Calculated properties

## LaCoIrGe2(100) surface in I-4m2, tetragonal, 8.2 Å thick film
DFT (r2SCAN) results
average DOS within approximately ±0.2 eV of the Fermi level: 0.533 states/eV per atom

## Co4ZnAl5(110) surface in P4/mmm, tetragonal, 4.0 Å thick film
vdW-DF results
average DOS within approximately ±0.2 eV of the Fermi level: 0.979 states/eV per atom

## Ir3Pt in I4/mmm, tetragonal
DFT (LDA) results
average DOS within approximately ±0.2 eV of the Fermi level: 1.077 states/eV per atom
average electron speed at the Fermi level: 4.812 10⁵ m/s

## Ba2Sr8Mg in C2/m, (100) surface, 8.3 Å film
hybrid DFT (HSE06) results
average DOS within approximately ±0.2 eV of the Fermi level: 1.180 states/eV per atom

## L12 ScRh3(311) surface, 4.7 Å thick film
r²SCAN+rVV10 results
average DOS within approximately ±0.2 eV of the Fermi level: 1.558 states/eV per atom

## Hf2Au3Cu in P4mm
hybrid DFT (HSE06) results
average DOS within approximately ±0.2 eV of the Fermi level: 0.342 states/eV per atom

## Sc5SbSe5, (100) slab, thickness ≈ 12 Å, indices referred to the ordered cell
DFT-PBEsol results
average DOS within approximately ±0.2 eV of the Fermi level: 0.503 states/eV per atom

## ThIrAl(10-10) surface in P-62m, hexagonal, 12.3 Å thick film
hybrid DFT (HSE06) results
average DOS within approximately ±0.2 eV of the Fermi level: 0.547 states/eV per atom

## Ti2Se(110) surface in C2/m, monoclinic, 9.8 Å thick film
rev-vdW-DF2 results
average DOS within approximately ±0.2 eV of the Fermi level: 1.057 states/eV per atom

## NbVMn2 in P4/mmm, tetragonal
vdW-DF2 results
average DOS within approximately ±0.2 eV of the Fermi level: 0.403 states/eV per atom

## SnSi4C2Ge3 in Imm2, orthorhombic
DFT-PBEsol results
remark: doubtful
average DOS within approximately ±0.2 eV of the Fermi level: 0.153 states/eV per atom

## Pd5Au(100) surface in C2/m, monoclinic, 11.3 Å thick film
MVS results
average DOS within approximately ±0.2 eV of the Fermi level: 1.889 states/eV per atom

## MoRh2Al in P4/mmm, (110) surface, 4.0 Å film
DFT-PBEsol results
average DOS within approximately ±0.2 eV of the Fermi level: 1.077 states/eV per atom

## CoPdNi2(100) surface in I-4m2, tetragonal, 5.4 Å thick film
DFT-PBEsol results
remark: doubtful
average DOS within approximately ±0.2 eV of the Fermi level: 1.439 states/eV per atom
spin polarization near EF: -81.86 %

## Ru2Co2NiSi10, (110) film, about 9 Å thick (on the ordered crystal's own axes), with Ir for the outermost Co
vdW-DF results
average DOS within approximately ±0.2 eV of the Fermi level: 0.336 states/eV per atom

## Pd3Se(100) surface in Cmcm, orthorhombic, 3.8 Å thick film
TM results
average DOS within approximately ±0.2 eV of the Fermi level: 0.900 states/eV per atom

## Nb2RhAu2 in Immm, (010) surface, 8.0 Å film
hybrid DFT (HSE06) results
average DOS within approximately ±0.2 eV of the Fermi level: 0.629 states/eV per atom

## Mg4Rh5Zn(110) surface in P4/mmm, tetragonal, 6.5 Å thick film
rev-vdW-DF2 results
remark: doubtful
average DOS within approximately ±0.2 eV of the Fermi level: 1.058 states/eV per atom

## Y4Ir2Pd(10-11) surface in R-3m, rhombohedral, 4.1 Å thick film
DFT-PBEsol results
average DOS within approximately ±0.2 eV of the Fermi level: 0.751 states/eV per atom

## HfRhGe(10-10) surface in P-62m, hexagonal, 17.0 Å thick film
DFT-PBEsol results
average DOS within approximately ±0.2 eV of the Fermi level: 0.660 states/eV per atom

## Y5SbBi4 in I4/m, tetragonal
WC results
average DOS within approximately ±0.2 eV of the Fermi level: 0.156 states/eV per atom

## HfN in P6_3/mmc, hexagonal
DFT-PBEsol results
average DOS within approximately ±0.2 eV of the Fermi level: 0.142 states/eV per atom

## MgRuNiGa(110) surface in F-43m, cubic, 6.3 Å thick film
optB86b-vdW results
average DOS within approximately ±0.2 eV of the Fermi level: 0.882 states/eV per atom

## Pd2In in C2/m, (110) surface, 11.1 Å film
BLYP results
average DOS within approximately ±0.2 eV of the Fermi level: 0.379 states/eV per atom